{"compound": "ordered Ba0.5Sr0.5Al0.5Ga1.5O4", "space_group": "P3", "method": "GGA-PBEsol", "remark": "doubtful: the cell and its end members may not have kept one structure", "ΔE_mix vs. P-31m BaSrAl4O8 and P-31m BaSrGa4O8 [meV per atom]": 1.045}